Computed values

Fe5AlSi4 [P4/mmm] was studied in PET-OMat-S (machine-learned potential) (remark: without LO-TO splitting), where its ω_max(Γ) equals 478 1/cm. CoCu6Al7 [No. 10] was studied in LDA, where its DOS within ~0.4 eV of EF equals 0.258 states/eV per atom. Within PBEsol, BeCd3S2Se2 [No. 160] (on the lattice of BeZn3S2Se2) is found to have an effective mass of electrons of 0.16 mₑ. Pd6CuAuIn2 [No. 2] (+0.8% biaxial strain in the (001) plane) was studied in HSEsol+SOC, where its DOS within ~0.4 eV of EF equals 0.286 states/eV per atom. Within HSE12s, Fe6InSb [No. 123] is found to have a DOS within ~0.2 eV of EF of 0.243 states/eV per atom, a DOS spin polarization near EF of -38.95 % and a largest atomic spin magnetic moment of 3.227 μ_B. Ca3FeNb2O9 [No. 164] (at 12 GPa) was studied in HSE06 (remark: doubtful: a missing or small moment may come from starting with too little spin, or none), where its calculated band gap Eg equals 2.02 eV. Within RPA@r2SCAN, TiRe2S4Se2 [No. 156] is found to have a formation energy per atom of -0.58 eV atom⁻¹. Within HSE06, Ta2W2Cu [No. 139] is found to have a bulk modulus B0 of 239 GPa. Within OFR2, Co4ZnIn3 [No. 123] (remark: doubtful: it includes the strain energy of another functional's geometry) is found to have a formation energy per atom of 0.11 eV atom⁻¹. Within PET-OMat-S (machine-learned potential), La3CuHfS7 [No. 173] (remark: doubtful: it relaxed to a cell whose proportions differ from the given one's by over 8%) is found to have a bulk modulus B0 of 52 GPa. ZnSiPSb [Cc] was studied in PBEsol (remark: without LO-TO splitting), where its ω_max(Γ) equals 458 1/cm. NiZn2In [No. 194] was studied in PET-OMat-S (machine-learned potential), where its lowest q = 0 optical phonon frequency ν_opt (minus sign if imaginary) equals 55.82 1/cm.